First-principles data

transition-state theory on rev-vdW-DF2//r2SCAN+rVV10 (no better than guessing on published processes) gives the initial uptake of MoCl5 after the inhibitor butylphosphonic acid (100 Pa; a full layer wherever it stays) on adsorbate-free Mo(110) against model SiOCH (methylated a-SiO2, 2.8 Si-bound CH3 and 1.4 OH per square nanometre) (precursor pressure at the surface 10 Pa) (remark: this method missed its lab check on sticking probabilities; first steps on ideal surfaces, not a film's selectivity; one patch of a glass that a learned potential made; the slab may have a lower form; this approach missed its lab check on selectivity) a log10 of the uptake selectivity for Mo(110) over SiOCH (ratio of rates) at 250 °C of -40.5.